First-principles data

Compound & Symmetry & System & Method & Remark & Result \\
\hline
trigonal C4 Ta3 Ti3 V2 & P3m1 & - & r2SCAN+rVV10 & - & density of states within about 0.4 eV of the Fermi level 0.544 states/eV per atom; spin polarisation near the Fermi level 23.81 %; largest spin moment on one atom 1.942 μB \\
hexagonal Mg6 Sr1 Zn4 & P-6m2 & - & optPBE-vdW & - & density of states within about 0.4 eV of the Fermi level 0.382 states/eV per atom \\
monoclinic C5 Mo1 Ta2 Zr2 & C2/m & V_Zr⁰, supercell size: 30 atoms & DFT-PBEsol & - & density of states within about 0.4 eV of the Fermi level 0.289 states/eV per atom \\
tetragonal Fe1 In5 La1 & P4/mmm & Mg_In (12-fold site), sublattice concentration 1/20 & DFT-PBEsol & not the ground state & density of states within about 0.4 eV of the Fermi level 0.699 states/eV per atom; spin polarisation near the Fermi level -44.20 %; net spin moment of the cell 5.114 μB; largest spin moment on one atom 1.669 μB \\
cubic Bi3 Mg4 & I-43d & Bi_Mg⁰, supercell size: 28 atoms & hybrid DFT (HSE06) & - & density of states within about 0.4 eV of the Fermi level 0.419 states/eV per atom \\
orthorhombic Ir1 La3 & Pnma & - & hybrid DFT (HSE06) & - & density of states within about 0.4 eV of the Fermi level 0.948 states/eV per atom \\
trigonal Mo5 N8 Ta2 W1 & P3m1 & P_N (site 3 of 8), 4.17% P doping & DFT (r2SCAN) & - & density of states within about 0.4 eV of the Fermi level 0.364 states/eV per atom \\
Ti5Mo3C2N2 & C2 & - & r2SCAN+SOC & - & density of states within about 0.4 eV of the Fermi level 0.597 states/eV per atom \\